Calculated properties

| Compound | System | Theory | Remark | Result |
|---|---|---|---|---|
| hydrogenated amorphous Si network (H₁₂Si₁₀₈) in which 10% of the atoms are H | reaction Si-Si + H2O → Si-OH + H-Si of one molecule with one Si-Si bond, at one 2.43 Å bond picked for a low transition state and for a low product, with the attacked Si bonded to 4 Si, and the leaving Si to 4 Si at angles of 62°, 91° and 119° to the bond | r2SCAN on r2SCAN+rVV10 geometries | the same calculation in r2SCAN+rVV10 missed its lab check on reaction energies; a learned potential made the glass; some cells of the glass have a lower form | ΔE_r with respect to the isolated gas molecule and the empty glass host (exothermic if < 0) -1.70 eV |
| loss of one H atom from adsorbed CH₃NCH to the Ir(111) surface, leaving CH₂NCH* and H* | - | RPBE//rev-vdW-DF2 | not checked against measurements | reaction energy at infinite separation of the adsorbed species 0.32 eV |
| β-Si3N4(0001) with 6.0 NH2 and 6.0 NH per nm² | etch step (*N)SiF3 + H2O(g) + H2O(g) → *NH + H2O(g) + SiF3(OH)(g) (H2O breaking the last Si-N back bond, with a second H2O as the proton's relay; once the site has reacted with 2 HF; the site also has a dative bond), 1.50 nm² cell | rev-vdW-DF2//r2SCAN+rVV10 | not checked against measurements; other bonds change too; the reference surface relaxed to a lower form | ΔE (separated reactants → separated products) -0.26 eV |
| AlCl(a) → Al(a) + Cl(a) dissociation step on the Mo(111) facet | - | optB88-vdW//rev-vdW-DF2 | this method puts whole depositions too far uphill | reaction energy at infinite separation of the adsorbed species -0.36 eV |
| the reaction Mo(NH3)(CO)3* → Mo(NH3)(CO)2* + CO* on Mo/N-terminated β-Mo2N(001) | - | optB88-vdW//rev-vdW-DF2 | this method puts whole depositions too far uphill; the surface itself rearranges | reaction energy at infinite separation of the adsorbed species -0.50 eV |
| CH₃CH₂C* dissociation to CH₃CHC* and H* on NiSi(010) with mixed Ni/Si termination (indexed with b < a < c) | - | RPBE//rev-vdW-DF2 | not checked against measurements | reaction energy at infinite separation of the adsorbed species -0.04 eV |
| the reaction Al(CH3CH(CH2)CH3)(CH3)* → Al(CH3CH(CH2)CH3)* + CH3* on Al-terminated Al3Ta(110) | - | r2SCAN+rVV10//rev-vdW-DF2 | this method puts whole depositions too far uphill | reaction energy at infinite separation of the adsorbed species 0.38 eV |
| Cl-covered Cu(111) (1.1 Cl atoms per nm² on the terrace) | etch step *CuCl + *Cl → CuCl2(g) (the Cu is an adatom, and takes Cl from the terrace), cell area 0.88 nm² | rev-vdW-DF2//r2SCAN+rVV10 | not checked against measurements | ΔE_r for forming the adsorbed products, before they desorb -0.17 eV |